DFT results

We ran rev-vdW-DF2 on Nb4AlTe8 (space group F-43m) (under biaxial strain of +3% in the (111) plane) and found that its calculated energy gap is 0.00 eV.

We ran DFT (PBE) on Pb2ZrTiO6 (space group Cm) (remark: doubtful) and found that its m_e* is 0.81 mₑ.

When CaCo2C2O7 (space group R32) is calculated with PBE+U, the ΔE_f is -1.93 eV atom⁻¹.

When oP10-FeB4 (at 7.5 GPa) is calculated with DFT (r2SCAN), the N(E) within ~0.2 eV of E_F is 0.299 states/eV per atom.

When MgHgSe2 (space group P-4m2) is calculated with DFT (LDA), the incompressibility is 53 GPa.

When Co3Ni3GeSi2 (space group Pm) is calculated with MACE-MPA-0 (machine-learned potential), the average volume per atom is 11.5 Å³ per atom.

When Mg2GeSiO6 (space group Cc) is calculated with RPBE+D3, the orientationally averaged effective hole mass (harmonic average) is 2.408 mₑ.

When InGaSb2 (space group P3m1) (+2% biaxial strain parallel to (0001), zero out-of-plane strain) is calculated with DFT (PBEsol), the frequency of the lowest Γ-point optical mode (negative values denote imaginary frequencies) is 33.40 cm⁻¹.